Calculations on the W_Ta× defect (site 3 of 3) in intermetallic Ti5Ta5W2 in #12 (supercell size: 36 atoms) with HSE06 yield a density of states within about 0.4 eV of the Fermi energy of 0.942 states/eV per atom.
Calculations on intermetallic Sr2AuIn7 in #99 with PBEsol yield a density of states within about 0.4 eV of the Fermi energy of 0.308 states/eV per atom.
Calculations on a freestanding sheet of intermetallic MgZnBi in #12 (3-layer slab) with r2SCAN+D3(BJ) yield a workfunction of 4.02 eV.
Calculations on Ga substituting for Zn in ZnAlPS in R3m (1 in 16) with LDA (remark: doubtful) yield a ΔE_sub of 1.43 eV.
Calculations on a (110)-oriented surface of intermetallic ScRu2Bi in #225 (9.1 Å thin film) with mBEEF (remark: doubtful: it includes the strain energy of another functional's geometry) yield an E_surf of 1.59 J/m2.
With HSE06+D3(BJ), we obtain for the Rb_i× defect in RbTaSBr4 in #5 (28 atoms per supercell, pure elements as reference) (remark: doubtful: it includes the strain energy of another functional's geometry) a defect formation enthalpy ΔHf of -1.11 eV.
Calculations on a (110)-oriented surface of intermetallic AuAg4 in #87 (4.5 Å thin film) with WC yield a density of states within about 0.2 eV of the Fermi energy of 0.244 states/eV per atom.
With HISS+SOC, we obtain for the (100) surface of RbMgAgTe2 in I-4m2 (6.7 Å film) a computed Eg^dir of 1.359 eV.
With r2SCAN, we obtain for a neutral Te vacancy (site 2 of 5) in CdZn4Te5 in Cm (30-atom cell) a computed width of the largest electronic gap close to EF of 1.907 eV and a computed energy separation between the highest filled and lowest empty states of 1.907 eV.
Calculations on the Ge_Sb defect in SbTeSe in #12 (1 out of 12) with HSE06 yield a computed width of the largest electronic gap close to EF of 0.304 eV and a computed energy separation between the highest filled and lowest empty states of 0.000 eV.
Calculations on the (010) surface of Ti2Te3 in C2/m (3.7 Å film) with r2SCAN+SOC yield an E_vac − E_VBM of 4.98 eV.
Calculations on intermetallic RhNi2Zn3 in #123 with HSE06 yield a computed bandgap of 0.00 eV.